Calculated properties

According to B3LYP, HfZrSi2O8 (I-4m2) (remark: doubtful: it includes the strain energy of another functional's geometry) has a mixing energy relative to HfSiO4 and ZrSiO4 in the I41/amd structure of 0.284 meV atom⁻¹.